First-principles data

Compound & Space group & System & Functional & Remark & Result \\
\hline
InGaZnO$_4$ quenched into the amorphous state at 270 K ps⁻¹ & - & Ga atom (bonded to 4 O at 1.82 to 1.89 Å), pristine structure from quench run 2 & LAK on r2SCAN geometries & such values missed their lab check; a learned potential made the glass & ⁷¹Ga quadrupolar coupling constant C_Q 15.0 MHz \\
monoclinic HfO2 & P21/c & C on O's site next to Ca on Hf's site, charge -1, at a 3-fold site of O, C1 symmetry, local vibrational mode: the only one & RPBE at r2SCAN's lattice & its lab check passed, but had no case like this & harmonic frequency 878 cm⁻¹ \\
amorphous Al2O3 with 7.2 OH per nm², carrying the product of Mo(cht)(CO)3 → Mo(cht)(CO)2* + CO & - & reaction Mo(cht)(CO)2* + H2 → Mo(cht)(CO)2(H2) (which leaves the surface), 1.11 nm² surface unit cell, gas-phase pressure of 10 Pa & transition-state theory on optB88-vdW//r2SCAN+rVV10 & not checked against measurements; one patch of a glass that a learned potential made; the slab has a lower form & Arrhenius E$_a$ of the reaction from the adsorbed state at 250 °C 0.86 eV; log10 of the first-order rate constant for reaction of the adsorbed species, in s⁻¹, at 250 °C 3.6; log10 k$_r$ (reverse reaction, k$_r$ in s⁻¹) at 250 °C 10.2; E$_a$,des of the gaseous product at 250 °C (Arrhenius) 1.04 eV; log10[k$_{des}$(product) (s⁻¹)] at 250 °C 8.5; log10 of the reactive sticking probability at 250 °C -10.7 \\
the gas-phase reaction WCl5(SH) → WCl5 + SH & - & - & r2SCAN-D4//PBE0-D3(BJ) & not checked against measurements; spin-orbit coupling is treated only roughly & bond-breaking enthalpy at 298 K 161.9 kJ mol⁻¹ \\
gas-phase dissociative ionization e⁻ + SiH2Et → SiH2 + C2H5⁺ + 2 e⁻ & - & - & B2GP-PLYP-D3(BJ)//ωB97X-D3(BJ) & not checked against measurements & thermochemical threshold at 0 K 10.70 eV \\
clean (110) surface of NiAl & - & surface Al atom (bonded to 6 Ni and 4 Al, and to O of the adsorbate; 0.1 Å above the adsorbate-free surface's top heavy atom; one of 2 alike) beside intact adsorbed Cr(CO)6, at a coverage of 1.08/nm² & r2SCAN on r2SCAN+rVV10 geometries & at best metastable, as a reacted form is lower & atoms-in-molecules (AIM) charge on Al in the ground state 1.82 e; net Bader charge of the core-ionized aluminum atom, core-hole charge included 0.47 e \\
subsurface interstitial P under the Al(111) surface & - & 2.0 P atoms/nm², most stable site 2.15 to 4.3 Å deep & BEEF-vdW on rescaled rev-vdW-DF2 geometries & the same calculation in rev-vdW-DF2 missed its lab check on pure metals; a host atom moved far off its site; metastable, as a structure with a displaced host atom lies lower & absorption energy of P relative to PH$_3$(g) − 3/2 H$_2$(g) (negative = exothermic) 1.34 eV; E$_{rel}$ with respect to P_ads 2.31 eV \\
Ta & Im-3m & H trapped at a vacancy, H next to 5 Ta & r2SCAN meta-GGA & - & q$_{Bader}$(H) -0.59 e; Bader atomic volume of hydrogen 5.9 Å³ \\
(110)Si/SiO$_2$ structure & - & Si atom (bonded to 3 Si at 2.34 to 2.39 Å; 2.1 Å from the defect's centre; 6.7 Å into the Si from the interface) at a Si vacancy (charge -1; spin moment 1 μB; 6.7 Å into the Si from the interface) in a stack & PBEsol ΔSCF on HSE06 geometries & atoms' shifts narrowly missed their lab check; one small model of the interface; the mean of any spin-split line; the frozen core made Si's shifts 12% too large in test molecules; not converged with the cell's size & Si 2p binding energy shift with respect to the average in the interior of defect-free silicon -0.98 eV \\
amorphous In-Zn oxide (In:Zn = 1:1) & - & Zn atom (neighbours O at 1.98, 1.98, 2.00 and 2.04 Å; nearest metal Zn at 2.85 Å), defect-free, quenched sample 3 & LAK ΔSCF on r2SCAN geometries & not checked against measurements; a learned potential made the glass & Zn 2p chemical shift in binding energy, referenced to the average of all Zn sites in the defect-free film -0.03 eV \\
gas-phase dissociative electron attachment e⁻ + InMe(NH2) → InMe⁻ + NH2 & - & - & B2GP-PLYP-D3(BJ)//ωB97X-D3(BJ) & not checked against measurements & thermochemical threshold at 0 K 1.47 eV \\
6-atom W cluster on TiN(111) capped by 1 ML O occupying the N sites of the following layer & - & before reaction with the surface & DFT (PBEsol) & the same calculation in r2SCAN+rVV10 missed its lab check; an idealized termination & energy of the heaped or upright form less the flat-lying form -0.95 eV \\
wurtzite AlN with Li on 12.5% of the cation sites and Si on 25% of the cation sites & - & stress-free, one quasi-random Al30Si12Li6N48 cell & r2SCAN meta-GGA & - & stiffened longitudinal acoustic velocity along c 10.90 km s⁻¹ \\
non-polar Pbcn phase of HfO$_2$ with 3.12% of the cations replaced by Co and 1.56% of the O sites vacant for charge compensation & - & unstressed, disorder represented by a single Hf$_{31}$CoO$_{63}$ quasirandom cell & DFT-LDA & not checked against measurements & shortest cell edge in the pseudocubic setting 4.891 angstrom; intermediate axis length of the pseudocubic unit cell 5.139 angstrom; length of the longest pseudocubic cell edge 5.614 angstrom \\
gas-phase reaction AsH2(NCO) → AsH + HNCO & - & - & transition-state theory on ωB97M-V//PBE0-D3(BJ) & not checked against measurements; the products need a change of spin & log10 of the HPL rate constant k∞ in s⁻¹ at 200 °C -10.5; log10 of the HPL rate constant k∞ in s⁻¹ at 300 °C -6.3; log10 of the HPL rate constant k∞ in s⁻¹ at 400 °C -3.3 \\
gaseous Al(C2H5)2Br & - & 10 Pa diluted in 100 Pa N$_2$ & unimolecular rate theory on ωB97M-V//PBE0-D3(BJ) & this method missed its lab check on main-group rates & log10 of the total rate of unimolecular breakdown in one step, in s⁻¹, at 100 °C -7.1; log10 of the total rate of unimolecular breakdown in one step, in s⁻¹, at 200 °C -2.8; log10 of the total rate of unimolecular breakdown in one step, in s⁻¹, at 300 °C 0.0; log10 of the total rate of unimolecular breakdown in one step, in s⁻¹, at 400 °C 2.0; temperature needed for one-step unimolecular decomposition at a total rate of 0.01 s⁻¹ 225 °C \\
first intermediate in the aqueous cleavage of the Ge-Si bond of Ge(SiH3)(OH)2-SiH3 (a cluster model of SiGe) by water (helped by F⁻) & - & 3 further explicit waters, etchant at 1 mol/L, associative path; at this point: adduct & B3LYP-D4/C-PCM & - & Ge–Si(leaving group) distance 2.401 angstrom \\
aqueous C2H5O7P2³⁻ & - & singlet, closed by a hydrogen bond from an acidic OH to another of its oxygens, protonated at alcohol O and phosphoryl O; ligand, in any protonation state: 1-hydroxyethane-1,1-diphosphonate & B3LYP-D4/C-PCM with 12 explicit outer waters & - & ⟨n$_{HB}$⟩ donated to outer-shell waters 0.0; mean number of H-bonds accepted by the solute from the outer waters 12.7 \\
the gas-phase dissociation SbO(OH) → SbO + OH & - & - & r2SCAN-D4//ωB97X-D3(BJ) & not checked against measurements & BDE(0 K) 3.63 eV \\
gaseous Ru(allyl) & - & name: (allyl)ruthenium & r2SCAN-D4//ωB97X-D3(BJ) & not checked against measurements; lacks the spin-orbit correction & vertical electron affinity EA_v 0.47 eV \\
cubic W & Im-3m, #229 & (112)[-1-11] shear with a fixed superimposed hydrostatic pressure of 4 GPa, other stresses relaxed to their hydrostatic values, stress and strain in excess of the hydrostatic preload & r2SCAN meta-GGA & - & minimum phonon frequency over q-points commensurate with a small supercell at a shear strain of 17.5% (excluding acoustic modes at Γ, imaginary given as negative) 2.63 THz \\
β-ZrF$_4$(100) slab & - & reaction Zr(NMe2)* + F* + HNMe2(g) → Zr(NMe2)2* + HF(g) at a top Zr atom (originally bonded to 6 F), lateral cell area of 1.54 nm² & r2SCAN+rVV10 & not checked against measurements; a state may be metastable & energy change on ligand uptake 1.09 eV \\
TiN(001)/monoclinic HfO$_2$(010)/TiN(001) capacitor & - & O vacancy (4.2 Å into the monoclinic HfO2(010) from the electrode's outer plane; nearest its centre are O at 2.0 Å, Hf at 2.2 Å and O at 2.2 Å) in a stack & PBEsol on r2SCAN geometries & atoms' shifts narrowly missed their lab check; one small model of the interface; the stack has a lower, rebuilt form; atoms move off their sites & initial-state contribution to the defect-induced O 1s binding-energy shift ΔE$_B$ of an individual atom 3.5 Å from the defect center (algebraically lower of 2 distinct shifts at that distance) -0.04 eV; defect-induced O 1s core-level binding energy shift (initial-state approximation, single atom at 3.5 Å from the defect centre, higher-valued of 2 groups there) 0.11 eV; defect-induced Hf 4f BE shift in the initial-state approximation (one atom, 3.6 Å from the defect center) 0.18 eV; defect-induced O 1s BE shift in the initial-state approximation (one atom, 3.7 Å from the defect center) 0.57 eV; defect-induced O 1s BE shift in the initial-state approximation (one atom, 3.8 Å from the defect center) 0.08 eV \\
amorphous In-Ga oxide (In:Ga = 1:1) & - & O atom (bonded to 1 In and 2 Ga; 2.63 Å from the defect) at an O vacancy holding one H (charge +1; as H on metal; the missing O was bonded to 1 In and 3 Ga; nearest metals Ga at 1.8 Å, In at 2.0 Å, Ga at 2.5 Å, Ga at 2.7 Å and Ga at 3.0 Å) & r2SCAN meta-GGA & such values missed their lab check; a learned potential made the glass & ¹⁷O quadrupolar coupling constant C_Q 5.14 MHz; asymmetry parameter η of the electric field gradient tensor 0.32 \\